First-principles data

CsLu2CAs (P4mm) was studied in GGA-PBEsol, where its atomic volume equals 31.7 Å³ per atom.